DD-RSH-CAM predicts that Cs₂TeCl₄I₂ (I4/mmm) has a calculated E_gap of 3.12 eV.